According to PBEsol, FePt5 [P4/mmm] has a D(E) averaged from about 0.2 eV below to about 0.2 eV above EF of 1.349 states/eV per atom, a spin polarisation near the Fermi level of 6.07 %, a maximum local spin moment of 2.880 Bohr magnetons and a μ_orb of the most magnetic element of 0.060 Bohr magnetons.